DFT results

When ZnSn$_2$O$_3$ [Immm] is calculated with GGA-PBE, the formation energy from the elements is -1.07 eV per atom.
We ran PET-OMat-S (machine-learned potential) on Bi$_3$Ba$_5$ [P6$_3$/mcm] (+1% uniaxial strain along [1-100]) and found that its total energy per atom referenced to zero strain is 0.571 meV per atom and its uniaxial tensile stress (negative in compression) is 0.399 GPa.
We ran HSE on an atomically thin sheet of PtAsF (+1.5% uniaxial strain in its plane, at right angles to a shortest lattice vector) and found that its calculated energy band gap is 2.67 eV.
We ran PET-OMat-S (machine-learned potential) on Ti2MnRh [P4/mmm] and found that its bulk modulus B$_0$ is 185 GPa.
We ran LDA (VWN) on an atomically thin sheet of GeBi$_2$Te$_4$ and found that its calculated energy band gap is 0.92 eV.
When an atomically thin sheet of PbCl$_2$ is calculated with PW91, the calculated minimum vertical band gap is 3.689 eV.
We ran SCAN on SnCuInAg [Pm] (at 0.5 GPa) and found that its density of states within about 0.2 eV of the Fermi energy is 0.337 states/eV per atom.
We ran HSE on Y$_2$O$_3$ [R$\bar{3}$c] and found that its calculated minimum vertical band gap is 6.221 eV. In the lab, Y2O3 (Ia-3) shows a band gap of 5.6 eV (approximate value).
When Ni$_3$PdSi$_4$ [Pm] is calculated with GFN1-xTB (tight binding) (remark: doubtful: it relaxed to a cell whose proportions differ from the given one's by over 8%), the average volume per atom is 14.4 Å³/atom.
We ran GGA-PBE on In$_5$B$_2$Sb$_7$ [R3m] and found that its average volume per atom is 31.2 Å³/atom.
When ordered Sn$_{0.5}$Ge$_{0.5}$O$_2$ [I4$_1$md] (+3% biaxial strain in the (001) plane) is calculated with GGA-PBEsol, the lowest Γ-point phonon frequency excluding acoustic modes (imaginary reported as negative) is 73.53 cm⁻¹.
We ran PBE+D3(BJ) on TaMoS$_2$Se$_2$ [P$\bar{6}$m2] (+3% shear strain between [11-20] and [1-100]) and found that its density of states within about 0.2 eV of the Fermi energy is 0.450 states/eV per atom, its total energy per atom referenced to zero strain is 3.886 meV per atom and its shear stress σ$_s$ is 2.128 GPa.
We ran GGA-PBE on Zr$_3$Ge$_3$N$_8$ [R3] and found that its lowest Γ-point phonon frequency excluding acoustic modes (imaginary reported as negative) is 55.14 cm⁻¹.
We ran GGA-PBEsol on an atomically thin sheet of MnCl$_2$ (on the lattice of CoCl2) and found that its total magnetic moment per atom is 1.67 μB per atom.
We ran GGA-PBE on TmCo9Si4 [I4/mcm] and found that its formation energy from the elements is -0.48 eV per atom.
When GaInY$_2$O$_6$ [R3] (+4.5% shear strain between [1-100] and [0001]) is calculated with HSE06@PBE, the calculated minimum vertical band gap is 4.578 eV.